Computed values

Crystal & Symmetry & Functional & Mean electron mass [m_e] \\
\hline
Y4SeS3Te2 & C2, No. 5 & DFT-r2SCAN & 0.42 \\
BaZnOTe & P63mc & DFT (LDA) & 0.17 \\
Li2Sc2Se3Te & C2, No. 5 & DFT (LDA) & 1.03 \\
CdInGaSe2Te2 & C2, No. 5 & DFT-PBEsol & 0.11 \\
Sc2InAl2GaN6 & Pm & DFT-r2SCAN & 0.55 \\
Cd3ZnSe2Te2 & Amm2, No. 38 & HISS & 0.13 \\
KRb3Br2Cl2F4 & Amm2, No. 38 & SG4 & 1.31 \\
Al4NP2As & R3m, No. 160 & mBJ & 0.25 \\